RbScAl$_4$CSe$_6$ in F-43m, No. 216, (7 3 1) surface plane by r²SCAN+rVV10 => E$_{surf}$ 0.94 J m-2
Sr$_4$Sn$_{12}$GeO$_{15}$ in P3, No. 143, (11-20) surface plane by r2SCAN => E$_{surf}$ 0.31 J m-2
Ca$_{18}$Mg$_5$PtO$_{24}$ in P-1, No. 2, (0 0 1) surface plane by r2SCAN => E$_{surf}$ 1.09 J m-2
WB$_3$ in P6$_3$/mmc, No. 194, (10-10) surface plane by r2SCAN => E$_{surf}$ 3.40 J m-2
ThTiN$_2$ in Pnma, No. 62, (1 0 2) surface plane by r2SCAN => E$_{surf}$ 1.90 J m-2
PtGe2Te2I2Br2 in P-3m1, (0001) surface by r²SCAN+rVV10 => E$_{surf}$ 0.12 J m-2
ordered Cd$_{0.5}$Zn$_{0.5}$In$_2$Se$_2$S$_2$ in P-4, No. 81, (1 0 1) surface plane by r²SCAN+rVV10 (remark: may be polar) => E$_{surf}$ 0.62 J m-2
TaW4Pt7 in C2, (010) surface by r2SCAN => E$_{surf}$ 2.60 J m-2
AgCuBeSiTe$_4$ in I-4, No. 82, (1 0 2) surface plane by r²SCAN+rVV10 => E$_{surf}$ 0.54 J m-2
Li$_8$Ca$_5$MgSi$_4$N$_{12}$ in C2/m, No. 12, (0 1 0) surface plane by r2SCAN => E$_{surf}$ 1.12 J m-2
YPt$_3$Cu$_6$Au$_3$ in Imm2, No. 44, (1 0 1) surface plane by r2SCAN => E$_{surf}$ 1.42 J m-2
TiNb2Co2NiSi3 in Pnma, (100) surface, no spin by r2SCAN => E$_{surf}$ 2.99 J m-2
hexagonal Ca3TeSeS in P63mc, (10-12)-oriented surface by r²SCAN+rVV10 (remark: may be polar) => E$_{surf}$ 0.87 J m-2
Zr$_2$O in P-3m1, No. 164, (01-12) surface plane by r2SCAN => E$_{surf}$ 1.69 J m-2
GeTe$_2$ in P-3m1, No. 164, (11-22) surface plane by r²SCAN+rVV10 (remark: perhaps lowered by a distortion) => E$_{surf}$ 0.34 J m-2
CdPdIn$_2$Te$_4$ in I-42m, No. 121, (1 1 0) surface plane by r2SCAN => E$_{surf}$ 0.27 J m-2
NaLi$_4$Mg$_4$Zn$_5$BeAl$_5$Te$_{20}$ in I-4, No. 82, (1 2 2) surface plane by r2SCAN (remark: may be polar) => E$_{surf}$ 0.42 J m-2
YAg$_4$SnSb$_2$Te$_8$ in C2/m, No. 12, (2 1 -1) surface plane by r2SCAN => E$_{surf}$ 0.31 J m-2
CsTa9W4GaBi4 in P2/m, (001) surface by r2SCAN => E$_{surf}$ 0.22 J m-2
CsCdP in Cmcm, No. 63, (1 1 1) surface plane by r2SCAN (remark: perhaps lowered by a distortion) => E$_{surf}$ 0.22 J m-2
MgAuGa in P-62m, No. 189, (20-21) surface plane by r2SCAN => E$_{surf}$ 0.96 J m-2
Ni3Pd4 in C2/m, (31-1) surface by r2SCAN => E$_{surf}$ 1.55 J m-2
HfIr in Cmcm, No. 63, (1 1 1) surface plane by r2SCAN => E$_{surf}$ 2.06 J m-2
Zr$_2$VSi$_2$ in P4/mbm, No. 127, (2 2 1) surface plane by r2SCAN => E$_{surf}$ 2.11 J m-2